{"compound": "Pb on Ge(001)", "method": "DFT-r2SCAN", "areal energy density of the interface [J/m^2]": 0.710}
{"compound": "tetragonal SiS2", "space_group": "I-42d, No. 122", "system": "(112) facet", "method": "DFT-r2SCAN", "surface energy [J/m^2]": 0.66}
{"compound": "hexagonal MoS2(0001) deposited on YCrO3(110)", "method": "r2SCAN+rVV10", "work of separation [J/m^2]": 0.444, "shortest film–substrate distance [Å]": 3.00, "interface dipole potential [eV]": 0.907}
{"compound": "R-3m GeSb2Te4(0001) on P63/mmc WS2(0001)", "method": "r2SCAN+rVV10", "work of separation [J/m^2]": 0.279, "shortest film–substrate distance [Å]": 3.49, "interface dipole potential [eV]": -0.0765}
{"compound": "SmRh(110) deposited on orthorhombic BiVO4(010)", "method": "r2SCAN+rVV10", "shortest film–substrate distance [Å]": 2.25, "interface dipole potential [eV]": -1.64}
{"compound": "BL Nb3RhSe8", "method": "r2SCAN+rVV10", "remark": "this method failed a lab check: work of separation", "work of separation [J/m^2]": 0.356}
{"compound": "WC(11-20) deposited on MoC(11-20), fit 3", "method": "r2SCAN+rVV10", "work of separation [J/m^2]": 8.38, "shortest film–substrate distance [Å]": 2.18, "contact potential Vc [eV]": 0.498}
{"compound": "I4/mmm ZrH2(101) on P21/c As2Se3(010)", "method": "r2SCAN+rVV10", "remark": "this method failed a lab check: work of separation", "work of separation [J/m^2]": 1.06}
{"compound": "film of Nb(110) on LiF(001)", "method": "r2SCAN+rVV10", "interface distance d_int [Å]": 2.59}
{"compound": "Mn2Au(001) deposited on P2O5(100)", "method": "r2SCAN+rVV10", "shortest film–substrate distance [Å]": 2.61, "interface dipole potential [eV]": 0.212}
{"compound": "film of Tl(0001) on C-terminated W2C(110)", "method": "r2SCAN+rVV10", "work of separation [J/m^2]": 1.38, "Wad (capped at 2γ_metal) [J/m^2]": 0.938, "contact angle θ [degrees]": 0, "interface distance d_int [Å]": 2.25}
{"compound": "Si(100) covered by PbCl2(001), fit 2", "method": "r2SCAN+rVV10 with HSE06 band edges", "band offset VBM(PbCl2) − VBM(Si) [eV]": -2.82, "band offset CBM(PbCl2) − CBM(Si) [eV]": 0.325}